Compound, Symmetry, Theory, Result
tetragonal CaMg₂Au₃, P4/mmm, r2SCAN meta-GGA, ΔEf -0.67 eV atom⁻¹
rhombohedral Na₂CdMnCl₆, R3, HSE06 hybrid DFT, maximum absolute site-projected moment within Mn spheres 4.50 μ_B
cubic Rb₂NiPdCl₆, Fm3̄m, r2SCAN+U, volume per atom 24.0 Å3/atom
tetragonal MgIr₂Si₂, I4/mmm, r2SCAN meta-GGA, real part of the dielectric function at 633 nm 7.8; dielectric loss factor ε″ at 633 nm wavelength 14
Hf3V8Mo, P3m1, r2SCAN meta-GGA, volume-normalized absorption cross section of a small nanosphere in water (400–700 nm) 9.8 μm²/μm³; volume-normalized absorption cross section of a small nanosphere in water (700–1350 nm) 3.4 μm²/μm³
Sc2RhZn16, R3m, r2SCAN meta-GGA, mean Sc Bader volume 12.8 Å³; mean Rh Bader volume 18.7 Å³; mean Zn Bader volume 14.9 Å³
tetragonal Sr₂SiO₃Cl₂, I4/m, r2SCAN shifted to the HSE06 gap, long-wavelength index of refraction 1.69; ion-clamped dielectric constant 2.86; refractive index at 589 nm 1.71; Δn (long-wavelength limit) 0.021; Δn(589 nm) 0.022; Abbe no. 56
orthorhombic ReFeP, Pnma, r2SCAN meta-GGA, ΔEf -0.27 eV atom⁻¹
tetragonal RbKIn₂Pb₂, P4mm, r2SCAN meta-GGA, average interband contribution to Im(ε) in the 800–2500 nm range 11
rhombohedral BaIrCu₂, R3m, r2SCAN meta-GGA, ρ × λ (worst axis) 69.1 ×10⁻¹⁶ Ω m²
orthorhombic ordered TaGa₀.₅Al₀.₅, Cmcm, r2SCAN meta-GGA, mean atoms-in-molecules (AIM) charge on Ta 0.41 e; mean atoms-in-molecules (AIM) charge on Ga -1.28 e; mean atoms-in-molecules (AIM) charge on Al 0.47 e
Pd2NiAl, I4/mmm, r2SCAN meta-GGA, mean atoms-in-molecules (AIM) charge on Pd -0.97 e; mean atoms-in-molecules (AIM) charge on Ni 0.07 e; mean atoms-in-molecules (AIM) charge on Al 1.87 e
hexagonal CuAuSb₃, P6̄c2, r2SCAN meta-GGA, elastic stiffness constant C11 90.9 GPa; elastic stiffness constant C12 53.7 GPa; elastic stiffness constant C13 64.2 GPa; elastic stiffness constant C33 146 GPa; elastic stiffness constant C44 17.5 GPa
monoclinic Cu₈Al₂Si, C2/m, r2SCAN meta-GGA, mean Cu Bader volume 12.9 Å³; mean Al Bader volume 7.5 Å³; mean Si Bader volume 13.4 Å³
orthorhombic K₂Li₄SbAs, Pmm2, r2SCAN meta-GGA, electron effective mass along b 0.23 mₑ; electron effective mass me* along the c direction 0.32 mₑ; electron effective mass along a 0.39 mₑ
orthorhombic TaMo₃, Cmmm, r2SCAN meta-GGA, Ta-5d N(EF) per eV per Ta atom 0.26; Mo-4d N(EF) per eV per Mo atom 0.42
Na2CuFeO4, P2/m, r2SCAN+U, minimum copper–oxygen bond distance d_min 2.03 Å; minimum iron–oxygen bond distance d_min 2.05 Å; minimum sodium–oxygen bond distance d_min 2.33 Å
Cs3Sc2As3, P21/m, r2SCAN+rVV10, "number of electrons in occupied 5p states per Cs atom 6.0; cesium 5p band centre (filled states only, valence band top at zero) -9.37 eV; number of electrons in occupied 3d states per Sc atom 1.7; number of electrons in occupied 4s states per As atom 1.7; arsenic 4s band centre (filled states only, valence band top at zero) -9.49 eV; number of electrons in occupied 4p states per As atom 4.4"
monoclinic AcAsO₃, P2₁/m, r2SCAN meta-GGA, effective mass of holes at an angle of 15° to [101̄] 0.75 mₑ; effective mass of holes at an angle of 5° to [101] 1.3 mₑ; hole effective mass along b 7.4 mₑ
tetragonal Ti₅Zn₂Ga, I4/mmm, r2SCAN meta-GGA, unscreened intraband plasma energy 3.48 eV; smallest principal Drude plasma energy ħω_p 2.16 eV; lowest-energy plasmon 15.76 eV; LSPR quality factor −ε′/ε″ (λ = 633 nm) 0.06; solar absorptance of an opaque sample 42 %; visible light transmission (VLT) through a 10 nm film 23 %
C15 NbBe₂, -, r2SCAN meta-GGA, ħω_p 2.97 eV; RMS Fermi velocity 3.12 ×10⁵ m/s; ρ0 × λ 19.0 ×10⁻¹⁶ Ω m²
tetragonal SrRhGa₄Ge₂, P4/mmm, r2SCAN meta-GGA, number of electrons in occupied 4d states per Rh atom 8.4; occupied Rh 4d band center relative to the Fermi level -2.89 eV; number of electrons in occupied 4s states per Ga atom 1.1; occupied Ga 4s band center relative to the Fermi level -6.59 eV; number of electrons in occupied 4p states per Ga atom 2.0; occupied Ga 4p band center relative to the Fermi level -4.03 eV
NiScInTe3, Cmcm, HSE06 hybrid DFT, maximum absolute site-projected moment within Ni spheres 0.92 μ_B
tetragonal CdAlBO₄, I4̄, r2SCAN meta-GGA, energy separation ΔE to the next valence band 0.09 eV
triclinic Co₂B₂O₅, P1̄, r2SCAN+U, spacing between the uppermost valence band and the next one of like spin 0.00 eV
monoclinic CeAg₃I₂Br₆, C2/m, r2SCAN+rVV10, minimum silver–iodine bond distance d_min 2.80 Å; minimum cerium–bromine bond distance d_min 2.80 Å
tetragonal Ba₃BeON₂, P4/mmm, r2SCAN shifted to the HSE06 gap, "computed E_onset − Eg 0.05 eV; direct absorption onset at α = 10 μm⁻¹ 3.09 eV; linear absorption coefficient (direct transitions, 589 nm) 4.6 per μm; photovoltaic efficiency limit of a 0.5 μm film from direct optical transitions 30.1 %"
TeSe2, R-3m, r2SCAN+rVV10, electron effective mass m* 0.11 mₑ
hexagonal Zr₃Ir₂Au₃, P6̄2m, r2SCAN meta-GGA, number of electrons in occupied 4d states per Zr atom 3.0; occupied Zr 4d band center relative to the Fermi level -2.96 eV; number of electrons in occupied 5d states per Ir atom 8.0; occupied Ir 5d band center relative to the Fermi level -3.18 eV; number of electrons in occupied 5d states per Au atom 9.6; occupied Au 5d band center relative to the Fermi level -4.88 eV
tetragonal LaPuO₂Br₂, P4mm, r2SCAN+rVV10, effective density of states for holes at T = 300 K 6.5e+20 cm⁻³; spacing between the uppermost valence band and the next one of like spin 0.00 eV; energy distance to the opposite-spin VBM 2.76 eV
monoclinic CsFeInF₆, C2, HSE06 hybrid DFT, computed energy band gap 2.82 eV
monoclinic Ca₂PbHfO₆, P2₁/c, r2SCAN meta-GGA, electron effective mass m* 0.60 mₑ